Crystal & Space group & Theory & Plasma frequency anisotropy ω$_{p}$,max/ω$_{p}$,mid \\
\hline
Sr$_{3}$Ge$_{2}$N$_{2}$ & P2$_{1}$/m & r2SCAN+rVV10 & 6.2 \\